optB86b-vdW on r2SCAN geometries gives Na diffusing by the vacancy mechanism in NbN (space group P-6m2) (Nb-site species + V_Nb pair, chemical-potential range cut off by elemental precipitation or spontaneous vacancies, stability against other compounds not imposed) (remark: the same calculation in r2SCAN missed its lab check; a structure wasn't relaxed in its final electronic state; diffusion in real samples may be far faster) a Nb-rich activation energy for diffusion via equilibrium vacancies of 5.66 eV and a N-rich activation energy for diffusion via equilibrium vacancies of 2.98 eV.
r2SCAN predicts that Ca diffusing by the vacancy mechanism in Ni2Al3 (space group P-3m1) (Ni-site species + V_Ni pair, chemical-potential range cut off by elemental precipitation or spontaneous vacancies, stability against other compounds not imposed) (remark: this method missed its lab check; an upper bound; diffusion in real samples may be far faster) has a Ni-rich activation energy for diffusion via equilibrium vacancies of 2.97 eV and an Al-rich activation energy for diffusion via equilibrium vacancies of 1.37 eV.
PBEsol on r2SCAN geometries gives Si diffusing by the vacancy mechanism in Ru2Al3 (space group I4/mmm) (Al-site species + V_Al pair, chemical-potential range cut off by elemental precipitation or spontaneous vacancies, stability against other compounds not imposed) (remark: the same calculation in r2SCAN missed its lab check; diffusion in real samples may be far faster) a Ru-rich activation energy for diffusion via equilibrium vacancies of 3.17 eV and an Al-rich activation energy for diffusion via equilibrium vacancies of 4.29 eV.
PBEsol on r2SCAN geometries predicts that Cd migration by the vacancy mechanism in TiC (space group Fm-3m) (on C's site, paired with a vacancy of C, rich limits set by the pure elements or spontaneous vacancies, ignoring other compounds) (remark: the same calculation in r2SCAN missed its lab check; diffusion in real samples may be far faster) has a Ti-rich activation energy for diffusion via equilibrium vacancies of 2.97 eV and a C-rich activation energy for diffusion via equilibrium vacancies of 3.64 eV.
r2SCAN gives Ge diffusing by the vacancy mechanism in RhSi (space group Pnma) (at a Si lattice site with a paired Si vacancy, cell axes ordered b < a < c, rich limits bounded by the pure elements or by spontaneously forming vacancies, no competing compounds included) (remark: this method missed its lab check; diffusion in real samples may be far faster) a Rh-rich activation energy for diffusion via equilibrium vacancies of 2.36 eV and a Si-rich activation energy for diffusion via equilibrium vacancies of 4.05 eV.
PBEsol on r2SCAN geometries predicts that Ag diffusing by the vacancy mechanism in W (space group Pm-3n) (on the W sublattice, in a pair with one W vacancy) (remark: the same calculation in r2SCAN missed its lab check on differences between solutes) has a diffusion activation energy at the equilibrium vacancy concentration of 6.48 eV and an Ea for diffusion at constant cv of 2.73 eV.
r2SCAN gives Ni diffusing by the vacancy mechanism in TiSi2 (space group Cmcm) (substituting for Si, with an Si vacancy partner, cell setting a < c < b, rich conditions bounded by the elemental phases or by spontaneous vacancy formation, other compounds neglected) (remark: this method missed its lab check; diffusion in real samples may be far faster) a Ti-rich activation energy for diffusion via equilibrium vacancies of 1.65 eV and a Si-rich activation energy for diffusion via equilibrium vacancies of 2.36 eV.
RPBE on r2SCAN geometries predicts that Sn diffusing by the vacancy mechanism in ScAl (space group Pm-3m) (solute Sn substituted for Sc plus an Sc vacancy as the starting pair, whose minimum-energy configuration has Sn on the Al site, rich conditions bounded by the pure elements or by vacancies forming spontaneously, ignoring competing phases) (remark: the same calculation in r2SCAN missed its lab check; the whole cell distorts, so it may depend on the cell's size; may not be converged with the cell's size; an upper bound; diffusion in real samples may be far faster) has a Sc-rich activation energy for diffusion via equilibrium vacancies of 1.85 eV and an Al-rich activation energy for diffusion via equilibrium vacancies of 0.99 eV.
optB86b-vdW on r2SCAN geometries predicts that Mn migration by the vacancy mechanism in IrO2 (space group P42/mnm) (on Ir's site, paired with a vacancy of Ir, rich limits set by the pure elements or spontaneous vacancies, ignoring other compounds) (remark: the same calculation in r2SCAN missed its lab check; a saddle isn't fully relaxed; a lower path may be missing; diffusion in real samples may be far faster) has an Ir-rich activation energy for diffusion via equilibrium vacancies of 7.18 eV and an O-rich activation energy for diffusion via equilibrium vacancies of 4.34 eV.
RPBE on r2SCAN geometries predicts that Os migration by the vacancy mechanism in Ta2C (space group P-3m1) (on Ta's site, paired with a vacancy of Ta, rich limits set by the pure elements or spontaneous vacancies, ignoring other compounds) (remark: the same calculation in r2SCAN missed its lab check; diffusion in real samples may be far faster) has a Ta-rich activation energy for diffusion via equilibrium vacancies of 7.87 eV and a C-rich activation energy for diffusion via equilibrium vacancies of 6.88 eV.
optB86b-vdW on r2SCAN geometries gives Ru diffusing by the vacancy mechanism in TaN (space group P-62m) (Ta-site species + V_Ta pair, chemical-potential range cut off by elemental precipitation or spontaneous vacancies, stability against other compounds not imposed) (remark: the same calculation in r2SCAN missed its lab check; may not be converged with the cell's size; diffusion in real samples may be far faster) a Ta-rich activation energy for diffusion via equilibrium vacancies of 6.35 eV and a N-rich activation energy for diffusion via equilibrium vacancies of 3.67 eV.
r2SCAN gives Ge migration by the vacancy mechanism in Nb4N3 (space group I4/mmm) (on Nb's site, paired with a vacancy of Nb, rich limits set by the pure elements or spontaneous vacancies, ignoring other compounds) (remark: this method missed its lab check; diffusion in real samples may be far faster) a Nb-rich activation energy for diffusion via equilibrium vacancies of 4.83 eV and a N-rich activation energy for diffusion via equilibrium vacancies of 3.20 eV.
RPBE on r2SCAN geometries gives Ta migration by the vacancy mechanism in W2C (space group P-31m) (on W's site, paired with a vacancy of W, rich limits set by the pure elements or spontaneous vacancies, ignoring other compounds) (remark: the same calculation in r2SCAN missed its lab check; diffusion in real samples may be far faster) a W-rich activation energy for diffusion via equilibrium vacancies of 4.39 eV and a C-rich activation energy for diffusion via equilibrium vacancies of 4.34 eV.
PBEsol on r2SCAN geometries gives Ag diffusing by the vacancy mechanism in TiTaN2 (space group I41/amd) (ordered compound, not a random alloy, X_N–V_N pair (X = migrating atom)) (remark: the same calculation in r2SCAN missed its lab check; diffusion in real samples may be far faster) an activation energy for diffusion including the vacancy formation energy relative to N2 of 4.74 eV.
RPBE on r2SCAN geometries gives La migration by the vacancy mechanism in TiSi (space group Pnma) (on Si's site, paired with a vacancy of Si, axes b < c < a, rich limits set by the pure elements or spontaneous vacancies, ignoring other compounds) (remark: the same calculation in r2SCAN missed its lab check; diffusion in real samples may be far faster) a Ti-rich activation energy for diffusion via equilibrium vacancies of 1.83 eV and a Si-rich activation energy for diffusion via equilibrium vacancies of 3.31 eV.
r2SCAN gives K diffusing by the vacancy mechanism in Ni2Si (space group Pnma) (at a Ni lattice site with a paired Ni vacancy, cell axes ordered b < a < c, rich limits bounded by the pure elements or by spontaneously forming vacancies, no competing compounds included) (remark: this method missed its lab check; an upper bound; diffusion in real samples may be far faster) a Ni-rich activation energy for diffusion via equilibrium vacancies of 2.17 eV and a Si-rich activation energy for diffusion via equilibrium vacancies of 1.38 eV.
optB86b-vdW on r2SCAN geometries gives Co diffusing by the vacancy mechanism in RuSi (space group Pm-3m) (Si-site species + V_Si pair, chemical-potential range cut off by elemental precipitation or spontaneous vacancies, stability against other compounds not imposed) (remark: the same calculation in r2SCAN missed its lab check; a structure wasn't relaxed in its final electronic state; may not be converged with the cell's size; diffusion in real samples may be far faster) a Ru-rich activation energy for diffusion via equilibrium vacancies of 2.93 eV and a Si-rich activation energy for diffusion via equilibrium vacancies of 3.54 eV.
RPBE on r2SCAN geometries predicts that Mg diffusing by the vacancy mechanism in ZrB2 (space group P6/mmm) (Zr-site species + V_Zr pair, chemical-potential range cut off by elemental precipitation or spontaneous vacancies, stability against other compounds not imposed) (remark: the same calculation in r2SCAN missed its lab check; may not be converged with the cell's size; diffusion in real samples may be far faster) has a Zr-rich activation energy for diffusion via equilibrium vacancies of 10.38 eV and a B-rich activation energy for diffusion via equilibrium vacancies of 7.39 eV.
optB86b-vdW on r2SCAN geometries predicts that Bi diffusing by the vacancy mechanism in MoSi2 (space group I4/mmm) (Si-site species + V_Si pair, chemical-potential range cut off by elemental precipitation or spontaneous vacancies, stability against other compounds not imposed) (remark: the same calculation in r2SCAN missed its lab check; may not be converged with the cell's size; diffusion in real samples may be far faster) has a Mo-rich activation energy for diffusion via equilibrium vacancies of 1.46 eV and a Si-rich activation energy for diffusion via equilibrium vacancies of 2.15 eV.
r2SCAN gives Cu diffusing by the vacancy mechanism in IrSi (space group Pnma) (at an Ir lattice site with a paired Ir vacancy, cell axes ordered b < a < c, rich limits bounded by the pure elements or by spontaneously forming vacancies, no competing compounds included) (remark: this method missed its lab check; an upper bound; diffusion in real samples may be far faster) an Ir-rich activation energy for diffusion via equilibrium vacancies of 4.94 eV and a Si-rich activation energy for diffusion via equilibrium vacancies of 3.48 eV.
optB86b-vdW on r2SCAN geometries predicts that Ru diffusing by the vacancy mechanism in TiAl3 (space group I4/mmm) (solute Ru substituted for Al plus an Al vacancy as the starting pair, whose minimum-energy configuration has Ru on the Ti site, rich conditions bounded by the pure elements or by vacancies forming spontaneously, ignoring competing phases) (remark: the same calculation in r2SCAN missed its lab check; an upper bound; diffusion in real samples may be far faster) has a Ti-rich activation energy for diffusion via equilibrium vacancies of 2.55 eV and an Al-rich activation energy for diffusion via equilibrium vacancies of 3.09 eV.
optB86b-vdW on r2SCAN geometries predicts that La migration by the vacancy mechanism in OsAl (space group Pm-3m) (starting from La on Os's site and a vacancy of Os, whose lowest pair has La moved to Al's site, rich limits set by the pure elements or spontaneous vacancies, ignoring other compounds) (remark: the same calculation in r2SCAN missed its lab check; an upper bound; diffusion in real samples may be far faster) has an Os-rich activation energy for diffusion via equilibrium vacancies of 3.81 eV and an Al-rich activation energy for diffusion via equilibrium vacancies of 3.08 eV.
RPBE on r2SCAN geometries predicts that Pt diffusing by the vacancy mechanism in Mo2C (space group Pbcn) (substituting for Mo, with an Mo vacancy partner, cell setting a < c < b, rich conditions bounded by the elemental phases or by spontaneous vacancy formation, other compounds neglected) (remark: the same calculation in r2SCAN missed its lab check; diffusion in real samples may be far faster) has a Mo-rich activation energy for diffusion via equilibrium vacancies of 4.72 eV and a C-rich activation energy for diffusion via equilibrium vacancies of 4.44 eV.
PBEsol on r2SCAN geometries predicts that V migration by the vacancy mechanism in AuAl2 (space group Fm-3m) (on Al's site, paired with a vacancy of Al, rich limits set by the pure elements or spontaneous vacancies, ignoring other compounds) (remark: the same calculation in r2SCAN missed its lab check; diffusion in real samples may be far faster) has an Au-rich activation energy for diffusion via equilibrium vacancies of 2.18 eV and an Al-rich activation energy for diffusion via equilibrium vacancies of 2.86 eV.
PBEsol on r2SCAN geometries gives Bi migration by the vacancy mechanism in ZrN (space group Fm-3m) (on N's site, paired with a vacancy of N, rich limits set by the pure elements or spontaneous vacancies, ignoring other compounds) (remark: the same calculation in r2SCAN missed its lab check; diffusion in real samples may be far faster) a Zr-rich activation energy for diffusion via equilibrium vacancies of 2.91 eV and a N-rich activation energy for diffusion via equilibrium vacancies of 5.89 eV.
PBEsol on r2SCAN geometries predicts that vanadium diffusing by the vacancy mechanism in NiAl (space group Pm-3m) (Ni-site species + V_Ni pair, chemical-potential range cut off by elemental precipitation or spontaneous vacancies, stability against other compounds not imposed) (remark: the same calculation in r2SCAN missed its lab check; an upper bound; diffusion in real samples may be far faster) has a Ni-rich activation energy for diffusion via equilibrium vacancies of 3.74 eV and an Al-rich activation energy for diffusion via equilibrium vacancies of 2.62 eV.
PBEsol on r2SCAN geometries predicts that Bi migration by the vacancy mechanism in Rh (space group Fm-3m) (on Rh's site, paired with a vacancy of Rh) (remark: the same calculation in r2SCAN missed its lab check on differences between solutes) has a diffusion activation energy at the equilibrium vacancy concentration of 3.57 eV and an Ea for diffusion at constant cv of 1.40 eV.
PBEsol on r2SCAN geometries predicts that Sb diffusing by the vacancy mechanism in ZrC (space group Fm-3m) (Zr-site species + V_Zr pair, chemical-potential range cut off by elemental precipitation or spontaneous vacancies, stability against other compounds not imposed) (remark: the same calculation in r2SCAN missed its lab check; a lower path may be missing; diffusion in real samples may be far faster) has a Zr-rich activation energy for diffusion via equilibrium vacancies of 10.12 eV and a C-rich activation energy for diffusion via equilibrium vacancies of 9.15 eV.
RPBE on r2SCAN geometries predicts that Mg diffusing by the vacancy mechanism in NbSi2 (space group P6222) (Si-site species + V_Si pair, chemical-potential range cut off by elemental precipitation or spontaneous vacancies, stability against other compounds not imposed) (remark: the same calculation in r2SCAN missed its lab check; diffusion in real samples may be far faster) has a Nb-rich activation energy for diffusion via equilibrium vacancies of 2.24 eV and a Si-rich activation energy for diffusion via equilibrium vacancies of 3.03 eV.
RPBE on r2SCAN geometries gives Sb diffusing by the vacancy mechanism in Ti2CN (space group I41/amd) (ordered compound, not a random alloy, X_Ti–V_Ti pair (X = migrating atom)) (remark: the same calculation in r2SCAN missed its lab check; diffusion in real samples may be far faster) a diffusion activation energy at the equilibrium vacancy concentration, bulk Ti reference of 8.91 eV.
RPBE on r2SCAN geometries gives Mn diffusing by the vacancy mechanism in Ti2AlN (space group P63/mmc) (on the Al sublattice, in a pair with one Al vacancy) (remark: the same calculation in r2SCAN missed its lab check; diffusion in real samples may be far faster) a diffusion activation energy at the equilibrium vacancy concentration, bulk Al reference of 3.69 eV.
optB86b-vdW on r2SCAN geometries gives La diffusing by the vacancy mechanism in RuTi (space group Pm-3m) (Ti-site species + V_Ti pair, chemical-potential range cut off by elemental precipitation or spontaneous vacancies, stability against other compounds not imposed) (remark: the same calculation in r2SCAN missed its lab check; an upper bound; diffusion in real samples may be far faster) a Ru-rich activation energy for diffusion via equilibrium vacancies of 4.04 eV and a Ti-rich activation energy for diffusion via equilibrium vacancies of 5.57 eV.